| Crystal | Symmetry | Functional | Calculated E_g [eV] |
|---|---|---|---|
| Cu6PtO8 | P-1 | r2SCAN | 0.78 |